Calculated properties

PdPtH<sub>6</sub> in R-3, +0.8% biaxial strain parallel to (10-10); LDA; near-Fermi-level density of states (DOS, window half-width ≈ 0.2 eV) 0.134 states/eV per atom; energy difference ΔE with respect to the unstrained lattice 0.077 meV atom⁻¹; mean in-plane stress σ<sub>∥</sub> (positive = tensile) 0.415 GPa
CdInPTe in R3m; LDA; modulus of rigidity (Hill average) 21.79 GPa; modulus of elasticity (Hill average) 57.96 GPa; elastic tensor component C<sub>11</sub> 88.99 GPa; elastic tensor component C<sub>12</sub> 39.66 GPa; elastic tensor component C<sub>13</sub> 37.35 GPa; elastic tensor component C<sub>33</sub> 105.2 GPa
TiZrGe in P4/nmm; PBEsol (remark: doubtful: the average over energy may be far from the value at the Fermi level itself, and can even change the other way); near-Fermi-level density of states (DOS, window half-width ≈ 0.2 eV) 0.766 states/eV per atom
Al<sub>5</sub>Zn in P-6m2; PET-MAD-S 1.6 (machine-learned potential); E<sub>f</sub> 0.06 eV per atom